Computed values

compound & system & method & remark & result \\
\hline
wurtzite Al₀.₇₅Sc₀.₂₅N co-doped with Ca (2.08% of cation sites) and Zr (2.08% of cation sites) & stress-free, one quasi-random Al34Sc12ZrCaN48 cell & DFT-PBEsol & not checked against measurements & lattice constant a 3.250 Å; lattice constant c 5.010 Å \\
cubic diamond (C) & chlorine at a substitutional site, in its lowest form at each charge & DD-r²SCAN & - & relaxation volume (charge -1, Fermi level at the valence band top) 12.4 Å³; relaxation volume (charge -1, Fermi level at the conduction band bottom) 11.6 Å³; slope of the formation energy with tensile biaxial strain in the (001) plane (charge -1, Fermi level at the valence band top, minimum over orientations) -806 meV/%; slope of the formation energy with tensile biaxial strain in the (001) plane (charge -1, Fermi level at the valence band top, maximum over orientations) -571 meV/%; slope of the formation energy with tensile strain under uniaxial stress along [110] (charge -1, Fermi level at the valence band top, minimum over orientations) -608 meV/%; slope of the formation energy with tensile strain under uniaxial stress along [110] (charge -1, Fermi level at the valence band top, maximum over orientations) -189 meV/% \\